Computed values

r2SCAN+rVV10 predicts that tetraisopropoxohafnium adsorbed on a full inhibitor layer of acetic acid (bound by AcOH + OH* → C2H3O2* + H2O; 6.7 per nm²), less one molecule per cell, on a-HfO₂ slab with 6.7 surface OH per nm² (supercell area of 1.19 nm²) (remark: a better pose may have been missed; crowded by its periodic images; one patch of a glass that a learned potential made) has a minimum Hf(molecule)–C(inhibitor) distance of 3.71 Å, a Hf height of the precursor above the pristine layer's top heavy atom of 2.3 Å and a net Bader charge on the adsorbed molecule of 0.01 e.